the gas-phase dissociative ionization e⁻ + SbMe2(NEtMe) → SbMe2 + NEtMe⁺ (rearranged) + 2 e⁻ | PBE0-D3(BJ)//ωB97X-D3(BJ) (remark: not checked against measurements) | thermochemical onset at 0 K 7.37 eV
gas-phase ion-pair formation e⁻ + Ti(OMe)4(SMe2) → Ti(OMe)4⁻ + Me2S⁺ + e⁻ | ωB97M-V//ωB97X-D3(BJ) (remark: not checked against measurements) | thermochemical onset at 0 K 8.38 eV
the gas-phase dissociative electron attachment e⁻ + MgCp(SiH3) → MgCp⁻ + SiH3 | PBE0-D3(BJ)//ωB97X-D3(BJ) (remark: not checked against measurements) | thermochemical onset at 0 K 1.64 eV
gas-phase dissociative electron attachment e⁻ + TaCl4(hfac) → TaCl3(hfac)⁻ + Cl, hfac: hexafluoroacetylacetonato | ωB97M-V//ωB97X-D3(BJ) (remark: not checked against measurements) | thermochemical onset at 0 K 0.47 eV
gas-phase dissociative ionization e⁻ + Ti(OtBu)4 → Ti(OtBu)3 + OtBu⁺ (rearranged) + 2 e⁻ | PBE0-D3(BJ)//ωB97X-D3(BJ) (remark: not checked against measurements) | thermochemical onset at 0 K 9.98 eV
gas-phase ion-pair formation e⁻ + Te(tBu)Cl → TeCl⁻ + tBu⁺ + e⁻ | r2SCAN-D4//ωB97X-D3(BJ) (remark: not checked against measurements) | thermochemical onset at 0 K 6.36 eV
gas-phase dissociative ionization e⁻ + TePhCl → TeCl⁺ + Ph + 2 e⁻ | ωB97M-V//ωB97X-D3(BJ) (remark: not checked against measurements) | thermochemical onset at 0 K 11.57 eV
gas-phase dissociative electron attachment e⁻ + BCpMe2 → BCpMe + CH3⁻ | PBE0-D3(BJ)//ωB97X-D3(BJ) (remark: not checked against measurements) | thermochemical onset at 0 K 3.92 eV
gas-phase dissociative ionization e⁻ + NbCl5(NHMe2) → NbCl5⁺ + HNMe2 + 2 e⁻ | r2SCAN-D4//ωB97X-D3(BJ) (remark: not checked against measurements) | thermochemical onset at 0 K 11.14 eV
gas-phase dissociative ionization e⁻ + Y(OH)(OiPr)2 → Y(OH)(OiPr) + OiPr⁺ (rearranged) + 2 e⁻ | B2GP-PLYP-D3(BJ)//ωB97X-D3(BJ) (remark: not checked against measurements) | thermochemical onset at 0 K 10.44 eV
gas-phase dissociative ionization e⁻ + S(OH)(OtBu) → S(OtBu) + OH⁺ + 2 e⁻ | CCSD(T)//ωB97X-D3(BJ) (remark: not checked against measurements) | thermochemical onset at 0 K 16.00 eV
gas-phase dissociative electron attachment e⁻ + GeMe2(tBu) → GeMe2 + tBu⁻ | CCSD(T)//ωB97X-D3(BJ) (remark: not checked against measurements; a structure keeps a stray imaginary mode) | thermochemical onset at 0 K 1.82 eV
gas-phase dissociative ionization e⁻ + BMe2Ph → BMePh⁺ + CH3 + 2 e⁻ | CCSD(T)//ωB97X-D3(BJ) (remark: not checked against measurements) | thermochemical onset at 0 K 10.20 eV
gas-phase dissociative electron attachment e⁻ + MnCp(CO)2(PH3) → Mn(CO)2(PH3) + Cp⁻ | PBE0-D3(BJ)//ωB97X-D3(BJ) (remark: not checked against measurements; the double hybrid and the other functionals disagree) | thermochemical onset at 0 K 2.54 eV
the gas-phase ion-pair formation e⁻ + Cu(nacnac)(C2H4) → Cu(C2H4)⁻ (as loosely held pieces) + nacnac⁺ (rearranged) + e⁻, nacnac: N,N'-dimethyl-2,4-pentanediiminato | PBE0-D3(BJ)//ωB97X-D3(BJ) (remark: not checked against measurements) | thermochemical onset at 0 K 7.94 eV
the gas-phase dissociative electron attachment e⁻ + Ru(allyl)Cl(CO) → RuCl(CO)⁻ + allyl | CCSD(T)//ωB97X-D3(BJ) (remark: not checked against measurements; some of this molecule's thresholds have a large triples correction) | thermochemical onset at 0 K 0.97 eV